compound & symmetry & method & result \\
\hline
Sr3CoTi2O9 & P-3m1 & r2SCAN+U & Co 3d orbital occupancy per atom 6.9; occupied Co 3d band center relative to the valence band maximum -3.92 eV; Ti 3d orbital occupancy per atom 2.0; occupied Ti 3d band center relative to the valence band maximum -3.43 eV; O 2p orbital occupancy per atom 5.1; occupied O 2p band center relative to the valence band maximum -2.38 eV \\
Na3Mn2PuO6 & C2/m & r2SCAN+U & Mn 3d orbital occupancy per atom 5.2; occupied Mn 3d band center relative to the valence band maximum -2.60 eV; Pu 6d orbital occupancy per atom 1.7; occupied Pu 6d band center relative to the valence band maximum -4.48 eV; Pu 5f orbital occupancy per atom 4.7; occupied Pu 5f band center relative to the valence band maximum -2.42 eV \\